Relaxed structures from a DFT study of the recoil ejection of CuN from the surface of initially bare Cu(111), then modified (added N: 4.6 per nm²); 1 Cu-N and 3 N-Cu bonds to the surface and whose Cu lies 0.27 Å below the highest atom

They can include metastable forms, forms that only their symmetry keeps from distorting, and reference structures, such as a clean host or a free molecule. Many lattices were held, and may come from another functional. Learned potentials proposed many of the starting structures, and made any amorphous part.

A slab (60 Cu and 3 N atoms), relaxed in r2SCAN with the first 24 atoms held:
63
Lattice="8.7209 0 0 -4.3605 7.5525 0 0 0 23" pbc="T T F"
Cu 2.907 0 2
Cu 7.267 0 2
Cu 0.727 1.259 2
Cu 5.087 1.259 2
Cu -1.454 2.518 2
Cu 2.907 2.518 2
Cu 0.727 3.776 2
Cu 5.087 3.776 2
Cu -1.454 5.035 2
Cu 2.907 5.035 2
Cu -3.634 6.294 2
Cu 0.727 6.294 2
Cu 1.454 0 4.056
Cu 5.814 0 4.056
Cu -0.727 1.259 4.056
Cu 3.634 1.259 4.056
Cu 1.453 2.518 4.056
Cu 5.814 2.518 4.056
Cu -0.727 3.776 4.056
Cu 3.634 3.776 4.056
Cu -2.907 5.035 4.056
Cu 1.453 5.035 4.056
Cu -0.727 6.294 4.056
Cu 3.634 6.294 4.056
Cu 4.352 0.003 6.103
Cu 6.539 1.248 6.139
Cu 2.171 1.262 6.146
Cu 0.005 2.504 6.132
Cu 4.358 2.513 6.128
Cu 2.188 3.775 6.112
Cu 6.535 3.758 6.11
Cu -0.004 5.03 6.094
Cu -2.191 6.289 6.14
Cu 2.183 6.294 6.136
Cu 4.367 5.031 6.151
Cu 4.359 7.546 6.219
Cu 0.752 3.777 8.13
Cu -1.474 4.969 8.136
Cu 0.676 6.3 8.13
Cu 5.043 1.254 8.199
Cu 2.927 2.544 8.202
Cu 7.285 2.464 8.184
Cu 5.102 3.718 8.21
Cu 2.915 5.048 8.185
Cu -1.481 7.545 8.172
Cu 0.727 1.253 8.303
Cu 5.089 6.28 8.311
Cu 2.892 7.535 8.299
Cu -0.6 3.715 10.15
Cu 1.406 5.161 10.144
Cu -0.861 6.206 10.148
Cu 1.073 7.53 10.238
Cu 3.385 1.192 10.302
Cu 6.01 2.317 10.315
Cu 1.62 2.837 10.259
Cu 3.691 4.014 10.305
Cu 6.003 4.706 10.261
Cu -0.216 1.402 10.89
Cu 3.22 6.637 10.887
Cu -3.048 6.995 10.978
N 6.785 0.799 11.145
N 1.677 1.235 11.125
N 4.596 5.439 11.159
